Computed values

formula & space group & case & method & remark & result \\
\hline
In2PAs & - & (11-20) film, about 10 Å thick ({110} on the underlying cubic axes), with Sb for the outermost In & r²SCAN+D3(BJ) & - & density of states within about 0.2 eV of the Fermi energy 0.608 states/eV per atom \\
NbIr3 & Pm-3m & (111) surface, 6.8 Å film & PW91 & - & density of states within about 0.2 eV of the Fermi energy 0.839 states/eV per atom \\
monoclinic TaSn3Se8 & #12 & atomically thin sheet, 1L nanosheet & DFT-LDA & doubtful & density of states within about 0.2 eV of the Fermi energy 0.248 states/eV per atom \\
TiSe & Pnma & (100) surface, 9.6 Å film & DFT (PBE) & - & density of states within about 0.2 eV of the Fermi energy 0.768 states/eV per atom \\
orthorhombic WGeSi(010) slab & #65 & t_film = 8.1 Å & DFT (PBE) & - & density of states within about 0.2 eV of the Fermi energy 0.497 states/eV per atom \\
NiSi2 & - & film, in (111) orientation,, around 12 Å in thickness & DFT (PBEsol) & - & density of states within about 0.2 eV of the Fermi energy 0.302 states/eV per atom \\
Bi & - & film, in (11-20) orientation,, t ≈ 9 Å, outermost Bi atoms replaced with Sn & DFT (PBE) & - & density of states within about 0.2 eV of the Fermi energy 0.640 states/eV per atom \\
anti-CdI2-type Ti2O(10-10) slab & - & t_film = 12.9 Å & DFT-LDA & - & density of states within about 0.2 eV of the Fermi energy 0.995 states/eV per atom \\
FeCo3 & - & film, in (001) orientation,, slab thickness ca. 8 Å, Miller indices {111} in the underlying cubic lattice, Mn substitution at the outermost Fe positions & rSCAN & - & density of states within about 0.2 eV of the Fermi energy 0.997 states/eV per atom; spin polarization around the Fermi energy -68.07 %; largest local magnetic moment (spin contribution) 3.475 μB \\
TaAg3 & Pm-3m & (111) surface, 9.6 Å film & DFT (PBE) & - & density of states within about 0.2 eV of the Fermi energy 1.559 states/eV per atom \\
Au(111) slab & - & t_film = 11.8 Å & WC & - & density of states within about 0.2 eV of the Fermi energy 0.308 states/eV per atom \\
trigonal PtSeTe(10-10) slab & #164 & t_film = 10.2 Å & DFT (PBEsol) & - & density of states within about 0.2 eV of the Fermi energy 0.297 states/eV per atom \\